Cd4ZnS2Se3 (Imm2) was studied in r2SCAN, where its reciprocal of the direction-averaged inverse hole effective mass equals 0.322 mₑ. Li$_{4}$NiZn$_{3}$ (No. 123) was studied in r2SCAN+rVV10, where its mean atomic volume equals 13.2 Å³ per atom. Within HSE06, TaNiGa (No. 216) is found to have a mean atomic volume of 15.4 Å³ per atom. Within PBEsol, InAl2N3 (P3m1) is found to have a mean atomic volume of 12.0 Å³ per atom.